First-principles data

* NiSi (nickel monosilicide) (Pnma), S randomly substituted for Si, Si-site fraction 12%, overall site fraction 6.2/100: DFT (PBEsol) shortest S–S distance 2.84 Å, minimum interatomic distance r_min for S-Si pairs 2.67 Å, minimum interatomic distance r_min for S-Ni pairs 2.17 Å, shortest Si–Si distance 2.57 Å, minimum interatomic distance r_min for Si-Ni pairs 2.23 Å, shortest Ni–Ni distance 2.51 Å